Simulation summary

individual germanium adatom on the surface of monolayer 1T-HfS2 by r2SCAN+rVV10 (remark: not checked against measurements; may depend on the cell and k-mesh) → adsorption energy relative to the free atom (negative = bound) -2.024 eV
a single In adatom on Si(100)-(2×1), with one OH and one H on each dimer, and every OH on the same side of the row by rev-vdW-DF2 (remark: the same calculation in r2SCAN+rVV10 missed its lab check on metal adatoms) → adsorption energy relative to the free atom (negative = bound) -1.444 eV, adsorption energy from the free atom, in one structure with a surface group's bond to H opened -0.803 eV
lone Mn adatom on 3% biaxially compressed Cu(100) by r2SCAN+rVV10 (remark: this method missed its lab check on metal adatoms) → adsorption energy relative to the free atom (negative = bound) -2.813 eV
isolated Cr adatom on W(110) by RPBE (remark: the same calculation in r2SCAN+rVV10 missed its lab check on metal adatoms; functionals disagree on its spin) → adsorption energy relative to the free atom (negative = bound) -2.990 eV
single Ag atom adsorbed on clean InP(110) by r2SCAN+rVV10 (remark: this method missed its lab check on metal adatoms) → adsorption energy relative to the free atom (negative = bound) -1.956 eV
individual aluminum adatom on the surface of monolayer 1T-PtSe2 by rev-vdW-DF2 (remark: the same calculation in r2SCAN+rVV10 missed its lab check on metal adatoms) → adsorption energy relative to the free atom (negative = bound) -2.038 eV
a single W adatom on Mo(110) with Zr in a quarter of its top layer by DFT (PBEsol) (remark: the same calculation in r2SCAN+rVV10 missed its lab check on metal adatoms; the added element's arrangement is assumed) → adsorption energy relative to the free atom (negative = bound) -7.423 eV
isolated Ge adatom on Os(0001) by r2SCAN+rVV10 (remark: not checked against measurements) → adsorption energy relative to the free atom (negative = bound) -5.266 eV
a single S adatom on monolayer 1T-ZrS2 by rev-vdW-DF2 (remark: not checked against measurements) → adsorption energy relative to the free atom (negative = bound) -2.481 eV
isolated Ag adatom on Ir(100) by RPBE (remark: the same calculation in r2SCAN+rVV10 missed its lab check on metal adatoms) → adsorption energy relative to the free atom (negative = bound) -2.516 eV
a single Mo adatom on Ti(0001) under 3% of biaxial compression by r2SCAN+rVV10 (remark: this method missed its lab check on metal adatoms; probably depends on the cell's size; functionals disagree on its spin; the clean slab's structure differs between functionals) → adsorption energy relative to the free atom (negative = bound) -4.266 eV
single adatom of W on Ru(0001) with one quarter of its top-layer sites taken by Pd by DFT (PBEsol) (remark: the same calculation in r2SCAN+rVV10 missed its lab check on metal adatoms; the added element's arrangement is assumed) → adsorption energy relative to the free atom (negative = bound) -7.773 eV
isolated Pb adatom on the clean (010) surface of NiSi (space group Pnma, shortest axis b) by r2SCAN+rVV10 (remark: this method missed its lab check on metal adatoms; the thin slab distorts; the surface is metastable, as it has a lower form) → adsorption energy relative to the free atom (negative = bound) -4.000 eV
a single Al adatom on Pt(111) under 1.5% of biaxial tension by RPBE (remark: the same calculation in r2SCAN+rVV10 missed its lab check on metal adatoms; the program warned about an electronic state) → adsorption energy relative to the free atom (negative = bound) -4.514 eV
isolated In adatom on Zr(0001) by r2SCAN+rVV10 (remark: this method missed its lab check on metal adatoms; the slab's magnetism may be an artefact) → adsorption energy relative to the free atom (negative = bound) -3.195 eV
isolated V adatom on TiN(111) with O adsorbed at full coverage on the would-be N sites of the next layer by r2SCAN+rVV10 (remark: this method missed its lab check on metal adatoms; functionals disagree on its spin; an idealized termination) → adsorption energy relative to the free atom (negative = bound) -4.242 eV
a single Cu adatom on monolayer WS2 under 1.5% of biaxial tension by rev-vdW-DF2 (remark: the same calculation in r2SCAN+rVV10 missed its lab check on metal adatoms) → adsorption energy relative to the free atom (negative = bound) -1.147 eV
isolated B adatom on Al(111) by DFT (PBEsol) (remark: not checked against measurements; the adatom is metastable, as it's lower once it enters or rearranges the surface) → adsorption energy relative to the free atom (negative = bound) -5.059 eV
a single Cr adatom on bare TiC(100) by rev-vdW-DF2 (remark: the same calculation in r2SCAN+rVV10 missed its lab check on metal adatoms) → adsorption energy relative to the free atom (negative = bound) -2.145 eV
a single S adatom on Au(100) by r2SCAN+rVV10 (remark: not checked against measurements) → adsorption energy relative to the free atom (negative = bound) -3.913 eV
single Ir atom adsorbed on monolayer MoS2 by rev-vdW-DF2 (remark: the same calculation in r2SCAN+rVV10 missed its lab check on metal adatoms) → adsorption energy relative to the free atom (negative = bound) -3.451 eV
a single Co adatom on Ta(110) with Ag in a quarter of its top layer by RPBE (remark: the same calculation in r2SCAN+rVV10 missed its lab check on metal adatoms; functionals disagree on its spin; the added element's arrangement is assumed) → adsorption energy relative to the free atom (negative = bound) -4.098 eV
a single B adatom on Ni(100) by RPBE (remark: not checked against measurements) → adsorption energy relative to the free atom (negative = bound) -6.526 eV
isolated In adatom on Ag(111) by r2SCAN+rVV10 (remark: this method missed its lab check on metal adatoms) → adsorption energy relative to the free atom (negative = bound) -2.413 eV
single Cr adatom on clean tetragonal W2N(001) (β-Mo2N structure) by r2SCAN+rVV10 (remark: this method missed its lab check on metal adatoms; the adatom is metastable, as it's lower once it enters or rearranges the surface; the slab's magnetism may be an artefact; the surface is metastable, as it has a lower form) → adsorption energy relative to the free atom (negative = bound) -2.822 eV
single B adatom on bare W-terminated WC(0001) by r2SCAN+rVV10 (remark: not checked against measurements) → adsorption energy relative to the free atom (negative = bound) -5.453 eV
a single Ti adatom on bare C54-TiSi2(001) by rev-vdW-DF2 (remark: the same calculation in r2SCAN+rVV10 missed its lab check on metal adatoms; the adatom is only metastable, as it can enter the surface; the adatom is metastable, as it's lower once it enters or rearranges the surface; the thin slab distorts; the surface is metastable, as it has a lower form) → adsorption energy relative to the free atom (negative = bound) -4.508 eV